{"compound": "TiSnS2Se2", "space_group": "P-3m1, No. 164", "system": "in the TiPtS2Se2 lattice", "method": "HSE06+D3(BJ)", "remark": "without LO-TO splitting", "top zone-centre optical mode [cm⁻¹]": 372}
{"compound": "IrRhZnAl", "space_group": "F-43m, No. 216", "method": "r²SCAN+rVV10+SOC", "V/N [Å3/atom]": 13}
{"compound": "SrCa3Sn2O8", "space_group": "Pm", "method": "HSE06 hybrid DFT", "CBM effective mass [mₑ]": 0.38}
{"compound": "Mg3Nb2O8", "space_group": "C2/m, No. 12", "method": "SCAN", "calculated bandgap [eV]": 4.9}
{"compound": "HfV3P2", "space_group": "I4mm, No. 107", "system": "-0.75% biaxial strain parallel to (110)", "method": "MS-B86bl", "V/N [Å3/atom]": 14}
{"compound": "WNbGeSi3", "space_group": "P4/mmm, No. 123", "method": "DFT (PBEsol)", "ρ(300 K) [μΩ cm]": 17}
{"compound": "NiB4", "space_group": "R-3m, No. 166", "system": "+2% biaxial strain parallel to (0001)", "method": "MACE-MPA-0 (machine-learned potential)", "strain energy per atom [meV/atom]": 6.543, "mean in-plane stress σ_∥ (positive = tensile) [GPa]": 7.073}
{"compound": "VNIBr3", "space_group": "P-1, No. 2", "method": "PET-MAD-S 1.6+D3(BJ) (machine-learned potential)", "V/N [Å3/atom]": 28}
{"compound": "HfRuTi2N2", "space_group": "Pm, No. 6", "method": "r2SCAN meta-GGA", "V/N [Å3/atom]": 13}
{"compound": "AuAgCl6", "space_group": "R-3, No. 148", "system": "-1% biaxial strain parallel to (0001)", "method": "r2SCAN meta-GGA", "V/N [Å3/atom]": 24}
{"compound": "Mg3Cd2HgS6", "space_group": "C2/m, No. 12", "method": "DFT (PBEsol)", "CBM effective mass [mₑ]": 0.25}
{"compound": "In4Al2N3Sb3", "space_group": "P3m1", "method": "HISS", "V/N [Å3/atom]": 22}
{"compound": "InAlPAs", "space_group": "Cm", "method": "MS2", "calculated bandgap [eV]": 1.5}
{"compound": "Sc4PdNi2Cu", "space_group": "R-3m, No. 166", "system": "+1% biaxial strain parallel to (10-10)", "method": "GAM", "calculated bandgap [eV]": 0.0}
{"compound": "Mg3In2O6", "space_group": "R3m", "method": "SevenNet-l3i5 (machine-learned potential)", "bulk modulus B [GPa]": 115}
{"compound": "ordered Pd2Ge0.5Si0.5", "space_group": "P4mm, No. 99", "method": "HSE06 hybrid DFT", "remark": "without LO-TO splitting", "top zone-centre optical mode [cm⁻¹]": 410}